Simulation summary

| Crystal | Space group | Case | Method | Calculated band gap [eV] |
|---|---|---|---|---|
| KAgTe | P4/nmm | +1% uniaxial strain along [100] | DFT (PBEsol) | 0.72 |